First-principles data

| formula | space group | system | method | remark | result |
|---|---|---|---|---|---|
| Ti3GaAl2 | #12 | - | DFT-r2SCAN | - | density of states within about 0.2 eV of the Fermi level 0.740 states/eV per atom |
| ordered Zr0.5Ti0.5As(11-20) slab | #186 | 7.4 Å thick layer | DFT-r2SCAN | - | density of states within about 0.2 eV of the Fermi level 0.670 states/eV per atom |
| Mg6S5Se | #21 | - | DFT-r2SCAN | - | volume 23.3 Å³/atom |
| stannite-type copper cadmium tin selenide | - | vanadium dopant on a Cu site, 1/8 substitution | r²SCAN+D3(BJ) | doubtful: the moment doesn't fit the electron count, so bands are partly filled on this k-mesh | net spin moment of the cell 3.482 μB; largest spin moment on one atom 2.509 μB |
| TiRuCoGe | F-43m | - | DFT-HSE06 | doubtful: it includes the strain energy of another functional's geometry | energy of formation -0.71 eV/atom |
| AuCu3Al2 | #15 | Pt dopant on an Au site (PtAu), 1/8 substitution | r²SCAN+D3(BJ)-ATM | - | density of states within about 0.4 eV of the Fermi level 0.201 states/eV per atom |
| CaIr2B2 | - | (010) film, thickness: approx. 9 Å | DFT-r2SCAN | - | density of states within about 0.2 eV of the Fermi level 0.366 states/eV per atom |
| ordered In0.2Ga0.8P | #160 | - | DFT-HSE06 | - | lattice constant a 3.923 Å; lattice constant c 48.22 Å; density 4.252 g/cm³; mean distance to the nearest neighbour 2.379 Å; shortest distance between two atoms 2.356 Å |
| HfSeTe | #156 | Bi dopant on a Se site (BiSe) (site 1 of 4), 1/16 substitution | r²SCAN+D3(BJ) | - | substitution energy 2.96 eV |
| MgTiZn2(110) slab | #225 | 6.7 Å thick layer | HSE12 | doubtful: it includes the strain energy of another functional's geometry | surface energy 1.26 J/m2 |
| Sc3RuAg2 | - | (110) film, about 9 Å thick (on the ordered crystal's own axes), with Mg for the outermost Ag | DFT-HSE06 | - | density of states within about 0.2 eV of the Fermi level 0.763 states/eV per atom |
| AgCr4MnSe8 | #119 | - | TM | - | density of states within about 0.4 eV of the Fermi level 0.275 states/eV per atom; spin polarisation near the Fermi level 79.82 %; largest spin moment on one atom 4.146 μB |
| Al5P3AsSb(11-20) slab | #160 | 4.0 Å thick layer | DFT-r2SCAN | - | theoretical smallest direct gap 2.279 eV |
| Ba5Bi2O2 | #123 | neutral Bi vacancy defect (VBi) (12-fold site), supercell of 36 atoms | DFT-PBEsol | doubtful | net spin moment of the cell 0.499 μB; largest spin moment on one atom 0.007 μB |
| Hf2Ge | #140 | Sr dopant on a Hf site (SrHf), 1/16 substitution | vdW-DF3-opt2 | - | density of states within about 0.4 eV of the Fermi level 0.607 states/eV per atom |
| ScAu2Si(110) slab | #63 | 11.1 Å thick layer | optPBE-vdW | - | density of states within about 0.2 eV of the Fermi level 0.546 states/eV per atom |
| Mg2Zn4Se4STe | #8 | - | DFT-r2SCAN | - | mean electron mass 0.17 m_e |
| BaSrY2O5 | #8 | - | DFT-PBEsol | - | mean electron mass 0.72 m_e |
| Ag3AsO4 | P-1 | neutral As interstitial, 32-atom cell, from the pure elements | DFT (LDA) | doubtful: it includes the strain energy of another functional's geometry | defect formation energy 0.93 eV |
| ScHfPt4In2 | #187 | neutral Sc vacancy defect (VSc), supercell of 32 atoms | DFT-r2SCAN | - | mean outward shift of the defect site's first shell of neighbours -0.026 Å; largest shift of a host atom 0.153 Å |
| ZrRhAs | Pnma | - | DFT-HSE06 | doubtful: it includes the strain energy of another functional's geometry | energy of formation -1.34 eV/atom |
| MgPdAu6(100) slab | #139 | 8.0 Å thick layer | DFT-r2SCAN | - | density of states within about 0.2 eV of the Fermi level 0.310 states/eV per atom |
| Mg4PtSi2 | #166 | Ag dopant on a Pt site (AgPt), 1/4 substitution | MS-B86bl | - | density of states within about 0.4 eV of the Fermi level 0.318 states/eV per atom |
| CoCr2Se4 | C2/m | (001) surface, 10.9 Å film | DFT-HSE06 | doubtful | work function 5.26 eV |
| double perovskite strontium aluminum tantalate | - | Pb dopant on a Ta site (PbTa), 1/4 substitution | DFT-r2SCAN | doubtful: it includes the strain energy of another functional's geometry | substitution energy 10.68 eV |
| Zn2Al7 | P-31m | (10-10) surface, 16.9 Å film | vdW-DF2 | - | theoretical band gap 0.00 eV |
| RuAsTe(001) slab | #14 | 14.7 Å thick layer | DFT-r2SCAN | - | work function 4.62 eV |
| Y2HfN3 | #139 | - | MS1 | - | density of states within about 0.2 eV of the Fermi level 0.177 states/eV per atom |
| ordered Si0.5Ge0.125Sn0.375 | #146 | neutral Sn on the Ge site (SnGe), supercell of 32 atoms | mBEEF | - | density of states within about 0.4 eV of the Fermi level 0.228 states/eV per atom |
| Ag2SnTe3 | Fdd2 | (010) surface, 20.3 Å film | DFT-HSE06 | doubtful: it includes the strain energy of another functional's geometry | surface energy 0.27 J/m2 |
| BaPd2Au | R-3m | (10-10) surface, 4.0 Å film | optB88-vdW | - | density of states within about 0.2 eV of the Fermi level 0.538 states/eV per atom |
| HfPd5In4(110) slab | #123 | 4.7 Å thick layer | DFT-HSE06 | - | density of states within about 0.2 eV of the Fermi level 0.432 states/eV per atom |